When S$_{5}$SeZn$_{6}$ (P-4m2) (+3% uniaxial strain parallel to [110]) is calculated with r2SCAN, the calculated band gap is 2.46 eV.

We ran PBEsol on Al$_{2}$PSb (P3m1) (-1.5% uniaxial strain parallel to [11-20]) and found that its calculated band gap is 0.21 eV.